First-principles data

Task: estimate the DD-r2SCANH with spin-orbit coupling result for SnGe<sub>2</sub>Si (space group I-42d).
Answer: excess of the least direct gap over the band gap by DD-r2SCANH 0.12 eV

Q: What does r2SCANh give for Ta<sub>3</sub>BiY<sub>12</sub>O<sub>28</sub> (space group P2)?
A: The formation energy is -3.55 eV per atom.

Task: estimate the r²SCAN result for a (210)-oriented surface of OsWSi (space group F-43m).
Answer: work function 4.65 eV

Task: estimate the r²SCAN result for a (11-21)-oriented surface of Al<sub>2</sub>Au<sub>6</sub>Cu (space group P-62m) (slab: large).
Answer: adsorption energy of H by r2SCAN -0.06 eV

Task: estimate the r²SCAN result for Tl<sub>3</sub>Pd<sub>13</sub> (space group Amm2).
Answer: density 12.80 g/cm³, energy above competing phases 37 meV/atom, cohesive energy 3.87 eV/atom and states at Fermi level 0.63 per eV per atom

Q: What does r2SCAN+U give for MoTeO<sub>6</sub> (space group P321)?
A: The shear modulus is 83 GPa and the Young's modulus is 193 GPa.

Q: What does r²SCAN give for Ga<sub>6</sub>La<sub>4</sub>O<sub>15</sub> (space group Ima2)?
A: The formation energy is -2.78 eV per atom.

Task: estimate the r2SCAN+U result for CeCoO4 (space group I41/a).
Answer: bulk modulus 165 GPa

Q: What does r²SCAN give for W9Au6Si16 (space group I4/mmm)?
A: The formation energy is -0.18 eV per atom.

Task: estimate the r2SCAN+rVV10 result for BaThSbS (space group P4/nmm).
Answer: computed band gap 0.00 eV

Q: What does r²SCAN give for BeBaSiO<sub>2</sub>F<sub>4</sub> (space group P2<sub>1</sub>/m)?
A: The formation energy is -3.59 eV per atom.

Task: estimate the r2SCAN+rVV10 result for SnIn<sub>2</sub>Te (space group I-42d).
Answer: formation energy -0.20 eV per atom